rev-vdW-DF2 gives an ordered monolayer of the sulfonic acid C6H6O3S (R-SO3H → RSO3* + ½ H2, R = phenyl) on Ir(111) (clean surface) (coverage 5.24 molecules nm⁻², 2 per surface cell) (remark: not checked against measurements) a work function of the bare surface of 5.78 eV.